{"formula": "In2HfBr6", "sg": "C2/m", "xc": "PET-MAD-S 1.6 (machine-learned potential)", "remark": "without LO-TO splitting", "top zone-centre optical mode [1/cm]": 206}